First-principles data

At the DFT (r2SCAN) level, ordered Sr₀.₅Ca₀.₅Mg₂ in F-43m, cubic shows a density of electronic states at εF of 0.71 per eV per atom.